First-principles data

formula; space group; functional; result
Ag14InAl; No. 38; r²SCAN; "mean net atomic charge of Ag from Bader analysis -0.08 e; mean net atomic charge of In from Bader analysis 0.28 e; mean net atomic charge of Al from Bader analysis 0.84 e"
CaCuIn; No. 62; r²SCAN; "mean net atomic charge of Ca from Bader analysis 1.35 e; mean net atomic charge of Cu from Bader analysis -0.84 e; mean net atomic charge of In from Bader analysis -0.52 e"
Mn2Pd3Pt2; No. 12; r²SCAN; "mean net atomic charge of Mn from Bader analysis 1.00 e; mean net atomic charge of Pd from Bader analysis -0.25 e; mean net atomic charge of Pt from Bader analysis -0.63 e"
In2UBr4Cl2; No. 12; r2SCAN+U; "mean net atomic charge of In from Bader analysis 0.78 e; mean net atomic charge of U from Bader analysis 2.31 e; mean net atomic charge of Br from Bader analysis -0.63 e; mean net atomic charge of Cl from Bader analysis -0.67 e"
HfMnZn4; No. 216; r²SCAN; "mean net atomic charge of Hf from Bader analysis 1.32 e; mean net atomic charge of Mn from Bader analysis 0.23 e; mean net atomic charge of Zn from Bader analysis -0.39 e"
Rb5I4Br; Immm; r2SCAN+rVV10; "mean net atomic charge of Rb from Bader analysis 0.83 e; mean net atomic charge of I from Bader analysis -0.82 e; mean net atomic charge of Br from Bader analysis -0.85 e"
MnNiP6; No. 12; r²SCAN; "mean net atomic charge of Mn from Bader analysis 0.64 e; mean net atomic charge of Ni from Bader analysis 0.19 e; mean net atomic charge of P from Bader analysis -0.14 e"
Au8SnSb6; No. 2; r²SCAN; "mean net atomic charge of Au from Bader analysis -0.42 e; mean net atomic charge of Sn from Bader analysis 0.74 e; mean net atomic charge of Sb from Bader analysis 0.43 e"
Ti2Co3Zn2; No. 166; r²SCAN; "mean net atomic charge of Ti from Bader analysis 1.34 e; mean net atomic charge of Co from Bader analysis -0.84 e; mean net atomic charge of Zn from Bader analysis -0.08 e"
Ba2IrAu3Sn4; No. 115; r²SCAN; "mean net atomic charge of Ba from Bader analysis 1.33 e; mean net atomic charge of Ir from Bader analysis -1.06 e; mean net atomic charge of Au from Bader analysis -1.00 e; mean net atomic charge of Sn from Bader analysis 0.35 e"
Mo2Co; No. 140; r²SCAN; "mean net atomic charge of Mo from Bader analysis 0.37 e; mean net atomic charge of Co from Bader analysis -0.74 e"
Lu4N2S3; No. 12; r²SCAN; "mean net atomic charge of Lu from Bader analysis 1.97 e; mean net atomic charge of N from Bader analysis -1.83 e; mean net atomic charge of S from Bader analysis -1.41 e"
Au2RuF8; No. 2; r2SCAN+rVV10; "mean net atomic charge of Au from Bader analysis 1.00 e; mean net atomic charge of Ru from Bader analysis 2.43 e; mean net atomic charge of F from Bader analysis -0.55 e"
Eu(BH4)3; Fm-3c; r²SCAN; "mean net atomic charge of Eu from Bader analysis 1.98 e; mean net atomic charge of B from Bader analysis 1.80 e; mean net atomic charge of H from Bader analysis -0.62 e"
LaAu5Ga2Sn; No. 123; r²SCAN; "mean net atomic charge of La from Bader analysis 1.68 e; mean net atomic charge of Au from Bader analysis -0.58 e; mean net atomic charge of Ga from Bader analysis 0.28 e; mean net atomic charge of Sn from Bader analysis 0.68 e"
Nd3MnBi5; No. 193; r2SCAN+rVV10; "mean net atomic charge of Nd from Bader analysis 1.43 e; mean net atomic charge of Mn from Bader analysis 0.66 e; mean net atomic charge of Bi from Bader analysis -0.99 e"